First-principles data

monoclinic Bi2InTeSe3Cl (space group No. 8) was studied in PBEsol, where its formation energy equals -0.48 eV per atom.
tetragonal GdOH (space group No. 129) was studied in PBEsol, where its formation energy equals -2.30 eV per atom.